Al3AgAs2Se2 (P-4m2, tetragonal)
functional: SevenNet-l3i5 (machine-learned potential)
lowest zone-centre optic mode frequency (negative when imaginary): 28.25 1/cm